Calculated properties

SmAg3Se3 in R-3
functional: r²SCAN
ρ: 6.95 g cm⁻³
energy above the lowest-energy combination of other phases: 13 meV per atom

hexagonal GaTe in P63/mmc, No. 194, no spin
functional: r2SCAN+rVV10
ρ: 5.36 g cm⁻³
crystal binding energy relative to isolated atoms: 3.16 eV atom⁻¹
measured: GaTe (monoclinic, C2/m): density = 5.44 g/cm³